Simulation summary

compound  symmetry  system  functional  remark  result
B20 CoSi  -  Sn at the Co position (Sn_Co)  r2SCAN  not checked against measurements  lowest eigenvalue of the elastic dipole tensor (positive for lattice expansion) 21.8 eV; P_2, elastic dipole tensor eigenvalue with P_1 ≤ P_2 ≤ P_3 (positive for expansion) 21.8 eV; highest principal component of the elastic dipole tensor, P_max (positive for expansion of the host) 27.2 eV
4H-SiC  P6_3mc  vacancy–N defect pair (V_C–N_C), ground-state configuration in each charge state  r2SCAN  not checked against measurements  lowest eigenvalue of the elastic dipole tensor in charge state 0 (positive for lattice expansion) -23.8 eV; median of the three elastic dipole tensor eigenvalues for the defect with charge 0 (positive when the crystal tends to expand) -2.9 eV; maximum eigenvalue of the elastic dipole tensor P_ij for q = 0 (positive = expansive) 15.7 eV
corundum (Al2O3)  -  S at an interstitial site (S_i), lowest-energy state along the hop path  PBEsol  a rival form or path lies close; not checked against measurements  lowest principal value of the elastic dipole tensor for q = -2, E_F = E_VBM (positive = expansive) 21.2 eV; intermediate principal value of the elastic dipole tensor (positive = expansive) for charge state -2, Fermi level at the VBM 41.2 eV; P_1 in the -2 charge state for E_F = E_v (elastic dipole principal values ordered P_1 ≥ P_2 ≥ P_3, positive for dilatation of the crystal) 52.2 eV
alpha-quartz SiO2  P3221  interstitial B, in its lowest form at each charge  DD-r2SCAN  a doubtful state; not checked against measurements  lowest principal value of the elastic dipole tensor for q = +3, E_F = E_VBM (positive = expansive) -2.8 eV; intermediate principal value of the elastic dipole tensor (positive = expansive) for charge state +3, Fermi level at the VBM -2.1 eV; P_1 in the +3 charge state for E_F = E_v (elastic dipole principal values ordered P_1 ≥ P_2 ≥ P_3, positive for dilatation of the crystal) -1.2 eV
bixbyite In2O3  -  O–H defect pair (O_i–H_i), ground-state configuration in each charge state  r2SCAN  the pair may not be bound; the supercell may bias an open shell's anisotropy; not checked against measurements  lowest principal value of the elastic dipole tensor for q = +2, E_F = E_VBM (positive = expansive) 11.2 eV; intermediate principal value of the elastic dipole tensor (positive = expansive) for charge state +2, Fermi level at the VBM 14.4 eV; P_1 in the +2 charge state for E_F = E_v (elastic dipole principal values ordered P_1 ≥ P_2 ≥ P_3, positive for dilatation of the crystal) 18.3 eV
zinc blende SiGe  -  Au at an interstitial site (Au_i), ordered alloy, lowest-energy configuration along the migration path  r2SCAN  a rival form or path lies close; not checked against measurements  lowest principal value of the elastic dipole tensor for q = +1, E_F = E_VBM (positive = expansive) 9.1 eV; intermediate principal value of the elastic dipole tensor (positive = expansive) for charge state +1, Fermi level at the VBM 12.1 eV; P_1 in the +1 charge state for E_F = E_v (elastic dipole principal values ordered P_1 ≥ P_2 ≥ P_3, positive for dilatation of the crystal) 12.1 eV
diamond-cubic Ge  Fd-3m  O–N defect pair (O_i–N_Ge), ground-state configuration in each charge state  HSE06  -  lowest eigenvalue of the elastic dipole tensor in charge state 0 (positive for lattice expansion) -11.5 eV; median of the three elastic dipole tensor eigenvalues for the defect with charge 0 (positive when the crystal tends to expand) -3.4 eV; maximum eigenvalue of the elastic dipole tensor P_ij for q = 0 (positive = expansive) 7.1 eV
beta-Si3N4  -  vanadium at the Si position, ground-state configuration in each charge state  DD-r2SCAN  the supercell may bias an open shell's anisotropy; not checked against measurements  lowest eigenvalue of the elastic dipole tensor in charge state 0 (positive for lattice expansion) 7.0 eV; median of the three elastic dipole tensor eigenvalues for the defect with charge 0 (positive when the crystal tends to expand) 9.4 eV; maximum eigenvalue of the elastic dipole tensor P_ij for q = 0 (positive = expansive) 12.5 eV